Calculated properties

The band of the bend of OH bonded to Si (the lower in wavenumber of 2 such; one mode per cell) at the reacting site after the step O-H* + SiMe3(NEt2) → O-SiMe2(NEt2)* + CH4 on hydroxylated α-cristobalite SiO2(101) (single silanols, 4.9 OH/nm²) (1.6 nm² supercell) was studied in r2SCAN+rVV10 (remark: such values missed their lab check in r2SCAN+rVV10; the product may have lower forms), where its harm. freq. equals 1038 cm⁻¹ and its harmonic wavenumber ν̃ of the deuterated analogue (D instead of H) equals 792 cm⁻¹.